DFT results

CdAl2Te2Se2 (space group C2)
functional: mBJ
calculated E_gap: 2.42 eV